{"compound": "TiIrGe", "space_group": "Pnma", "method": "r2SCAN meta-GGA", "quadrupole coupling size (Ir) [MHz]": 120, "highest NQR line (Ir) [MHz]": 63.5}
{"compound": "SrAu6Ga", "space_group": "R-3m", "method": "r2SCAN meta-GGA", "quadrupole coupling size (Au) [MHz]": 213, "highest NQR line (Au) [MHz]": 111}
{"compound": "KIr2F11", "space_group": "I4/mcm", "method": "r2SCAN meta-GGA", "quadrupole coupling size (Ir) [MHz]": 32.9, "highest NQR line (Ir) [MHz]": 16.6}
{"compound": "Sc5Ir2Au2", "space_group": "Cmce", "method": "r2SCAN meta-GGA", "quadrupole coupling size (Au) [MHz]": 222, "highest NQR line (Au) [MHz]": 112}
{"compound": "Ca4GeSb", "space_group": "C2/c", "method": "r2SCAN meta-GGA", "quadrupole coupling size (Sb) [MHz]": 92.6, "highest NQR line (Sb) [MHz]": 25.7}
{"compound": "Li4Hg", "space_group": "I4/m", "method": "r2SCAN meta-GGA", "quadrupole coupling size (Hg) [MHz]": 46.8, "highest NQR line (Hg) [MHz]": 23.4}
{"compound": "ScIrGa3", "space_group": "Pm-3m", "method": "r2SCAN meta-GGA", "quadrupole coupling size (Ir) [MHz]": 119, "highest NQR line (Ir) [MHz]": 59.6}
{"compound": "Zr4Rh3Ir", "space_group": "I4/mmm", "method": "r2SCAN meta-GGA", "quadrupole coupling size (Ir) [MHz]": 32.0, "highest NQR line (Ir) [MHz]": 16.0}